First-principles data

In2O3 (Ia-3) with Pb on 6.25% of the In sites (1.9×10²¹ cm⁻³) (periodic array of neutral dopants, site beside 6 O, at the undoped r2SCAN lattice, site symmetry 2, no spin-orbit coupling) was studied in HSE06 on r2SCAN geometries (remark: not checked against measurements; another form is close in energy, and other methods may prefer it; a negative gap means that bands overlap; its carriers are neither clearly free nor bound), where its energy separation of filled and empty bands in the doped crystal at the calculated k-points equals -0.492 eV.

R3m InGaZnO4 with 11.1% of the Ga atoms replaced by As (1.4×10²¹ cm⁻³) (host crystal with unmixed Ga and Zn layers at its undoped r2SCAN lattice constants, regularly spaced neutral dopants on sites with mirror symmetry only, without spin-orbit effects) was studied in r²SCAN (remark: not checked against measurements; another form is close in energy, and other methods may prefer it), where its energy separation of filled and empty bands in the doped crystal at the calculated k-points equals 1.134 eV.

Si (Fd-3m) substitutionally doped with 1.5×10²¹ cm⁻³ Se (3.12 at.%) (without spin-orbit coupling, periodic arrangement of neutral dopant atoms, undoped bulk r2SCAN cell dimensions) was studied in HSE06 on r2SCAN geometries (remark: not checked against measurements; a negative gap means that bands overlap; its carriers are neither clearly free nor bound), where its energy separation of filled and empty bands in the doped crystal at the calculated k-points equals -0.041 eV.

Within LAK on r2SCAN geometries, 4H-SiC (P63mc) with a substitutional O concentration of 1.3×10²¹/cm³ (2.78% of C lattice sites) (r2SCAN cell dimensions of the dopant-free crystal, periodic neutral dopants, k site 4-fold coordinated by Si, local point group m, spin-orbit effects excluded) (remark: not checked against measurements; another form is close in energy, and other methods may prefer it; other states lie between the host-like edges) is found to have an energy separation of filled and empty bands in the doped crystal at the calculated k-points of 1.607 eV.

heavily bismuth-doped GaN (P63mc, 6.25% of the nitrogen replaced, 2.7×10²¹ dopant atoms/cm³) (without spin-orbit coupling, periodic arrangement of neutral dopant atoms, undoped bulk r2SCAN cell dimensions) was studied in HSE06 on r2SCAN geometries (remark: not checked against measurements; other states lie between the host-like edges), where its energy separation of filled and empty bands in the doped crystal at the calculated k-points equals 0.316 eV.

diamond (Fd-3m) with Sn on 1.56% of the C sites (2.8×10²¹ cm⁻³) (periodic array of neutral dopants, at the undoped r2SCAN lattice, no spin-orbit coupling) was studied in TASK on r2SCAN geometries (remark: not checked against measurements; other states lie between the host-like edges), where its energy separation of filled and empty bands in the doped crystal at the calculated k-points equals 3.691 eV.